DFT results

| compound | space group | functional | remark | ΔH_mix relative to CdZnTe2 (P-4m2) and CdMgTe2 (P-4m2) [meV atom⁻¹] |
|---|---|---|---|---|
| Cd2MgZnTe4 | P-42m | r2SCAN | doubtful: it includes the strain energy of another functional's geometry | 3.109 |